Calculated properties

Task: estimate the SevenNet-l3i5 (machine-learned potential) result for orthorhombic AgAu3Al4O8 (Imm2, no. 44).
Answer: K0 166 GPa

Q: What does SevenNet-l3i5 (machine-learned potential) give for monoclinic Th2NAsO (P2/m, no. 10)?
A: The K0 is 125 GPa.

Task: estimate the PET-OMAD-S (machine-learned potential) result for tetragonal Hf4CuZn3 (P4/mmm, no. 123).
Answer: K0 120 GPa

Q: What does GGA-PBEsol give for monoclinic AlTaNbW5 (Pm, no. 6)?
A: The K0 is 257 GPa.

Q: What does HSE give for LaPtSi2 (Cmcm)?
A: The K0 is 128 GPa.

Task: estimate the MACE-MPA-0 (machine-learned potential) result for monoclinic PdPt3Si8 (C2/m, no. 12).
Answer: K0 166 GPa